crystal; space group; system; method; remark; A_iso(²⁹Si) [MHz]; anisotropic ²⁹Si hyperfine constant b (A∥ = a + 2b) [MHz]
4H-SiC; P63mc; Pt on Si's site, 4H polytype, charge -2, spin 1, on the hexagonal site of Si, about C3v symmetry, nucleus: Si with 4 C at 1.82 to 1.91 Å, 3.1 Å from the atom with the most spin, mean of 3 alike; r²SCAN on HSE06 geometries; "the ground state is unsure; the isotropic part lacks core polarization"; 4.91; -0.40